r²SCAN run on La2Pd3AgZn4 (P-4m2) finished: absorption cross section per unit volume of a small sphere in water from 400 to 700 nm = 26 μm²/μm³, absorption cross section per unit volume of a small sphere in water from 700 to 1350 nm = 4.4 μm²/μm³
r²SCAN run on monoclinic Sc4GaTe2Se (P2/m) finished: density of states at the Fermi energy including spin-orbit interaction = 0.38 per eV per atom
r2SCAN+U+rVV10 run on trigonal TlPbCrCl6 (P312) finished: EFG Vzz (Tl) = -1.44 ×10²¹ V/m², (Vxx − Vyy)/Vzz at the Tl site = 0.00, EFG Vzz (Pb) = 11.0 ×10²¹ V/m², (Vxx − Vyy)/Vzz at the Pb site = 0.01, EFG Vzz (Cr) = 0.026 ×10²¹ V/m², (Vxx − Vyy)/Vzz at the Cr site = 0.20
r²SCAN run on monoclinic Mg5P8 (C2/m) finished: average Bader charge of Mg = 1.66 e, average Bader charge of P = -1.04 e